First-principles data

The (11-20) surface of TiWC (space group P3m1) (4.5 Å film) was studied in GGA-PBEsol, where its surface energy equals 3.52 J/m².

The (010) surface of RhCo (space group Amm2) (7.4 Å film) was studied in r²SCAN (remark: doubtful: it includes the strain energy of another functional's geometry), where its surface energy equals 2.30 J/m².

Within GGA-PBEsol, the (100) surface plane of NiLaBP (space group P4/nmm, tetragonal) (8.1 Å thick) is found to have a surface energy of 1.30 J/m².

The (111) surface of bcc Fe (space group Im-3m) (8.2 Å film) was studied in MACE-MPA-0 (machine-learned potential), where its surface energy equals 2.72 J/m². Experiment gives Fe (δ, Im-3m) a mean surface energy of 2.08 J/m² (polycrystal).

The (11-20) surface plane of In3AsSb2 (space group P3m1, trigonal) (9.0 Å thick) was studied in PET-MAD-S 1.6 (machine-learned potential), where its surface energy equals 0.46 J/m².

Within optB88-vdW, the (10-10) surface plane of NbTa2C3 (space group P-3m1, trigonal) (5.5 Å thick) (remark: doubtful: it includes the strain energy of another functional's geometry) is found to have a surface energy of 3.54 J/m².

Within r²SCAN, the (010) surface of In2GaN2As (space group Imm2) (5.6 Å film) (remark: doubtful: it includes the strain energy of another functional's geometry) is found to have a surface energy of 1.05 J/m².

The (110) surface of TiMoSi2 (space group P21/m) (9.2 Å film) was studied in PET-OMAD-S (machine-learned potential), where its surface energy equals 2.17 J/m².

Within r²SCAN, the (100) surface plane of Ni2ThP2 (space group P4/nmm, tetragonal) (8.1 Å thick) is found to have a surface energy of 1.23 J/m².

The (0001) surface of trigonal Te (space group P3121) (6.0 Å film) was studied in GGA-PBE, where its surface energy equals 0.19 J/m².

Within GGA-PBEsol, the (10-10) surface plane of ordered Ga0.5In0.5N (space group R-3m, rhombohedral) (5.4 Å thick) is found to have a surface energy of 1.46 J/m².

Within SevenNet-0+D3(BJ) (machine-learned potential), the (100) surface plane of ordered In0.6Ga0.4Sb (space group C2, monoclinic) (20.1 Å thick) is found to have a surface energy of 0.61 J/m².

Within GGA-PBEsol, the (010) surface plane of ordered Hf0.5Ti0.5O2 (space group Pc, monoclinic) (15.8 Å thick) is found to have a surface energy of 0.79 J/m².

The (10-10) surface plane of indium metal (space group P63/mmc, hexagonal) (8.6 Å thick) was studied in GGA-PBEsol, where its surface energy equals 0.42 J/m². In the lab, In (I4/mmm) shows a mean surface energy of 0.63 J/m² (generally measured just below melting point).

The (100) surface plane of ordered MnSi0.5Ge0.5 (space group P21, monoclinic) (4.6 Å thick) was studied in PET-OMat-S (machine-learned potential), where its surface energy equals 1.43 J/m².

Within PET-OMAD-S (machine-learned potential), the (110) surface of Na2BrCl (space group P4/mmm) (8.7 Å film) is found to have a surface energy of 0.15 J/m².

Within GGA-PBE, the (110) surface plane of BiPb (space group P4/mmm, tetragonal) (5.0 Å thick) is found to have a surface energy of 0.23 J/m².

Within PBE+D3, the (11-20) surface plane of ordered Cd0.5Hg0.5S0.5Se0.5 (space group R3m, rhombohedral) (4.2 Å thick) (remark: doubtful: it includes the strain energy of another functional's geometry) is found to have a surface energy of 0.35 J/m².

Within r²SCAN, the (100) surface plane of ε-Sn2Au (10.4 Å thick) is found to have a surface energy of 0.63 J/m².

Within vdW-DF-cx, the (0001) surface plane of metallic silver (space group R-3m, rhombohedral) (4.7 Å thick) (remark: doubtful: it includes the strain energy of another functional's geometry) is found to have a surface energy of 1.15 J/m². When Ag (Fm-3m) is measured, the mean surface energy is 1.13 J/m² (solid-vapor).

Within MACE-MPA-0 (machine-learned potential), the (100) surface plane of CoFeCeGe2 (space group I-4m2, tetragonal) (6.0 Å thick) is found to have a surface energy of 1.54 J/m².

Within GGA-PBE, the (100) surface plane of RuMoGe2 (space group P21, monoclinic) (4.9 Å thick) (remark: doubtful: it includes the strain energy of another functional's geometry) is found to have a surface energy of 1.64 J/m².

Within r²SCAN+D3(BJ), the (110) surface plane of stannic sulfide (space group I-42d, tetragonal) (12.2 Å thick) (remark: doubtful: it includes the strain energy of another functional's geometry) is found to have a surface energy of 0.72 J/m².

Within MACE-MPA-0 (machine-learned potential), the (110) surface plane of CsCl-type AuMg (4.6 Å thick) is found to have a surface energy of 0.72 J/m².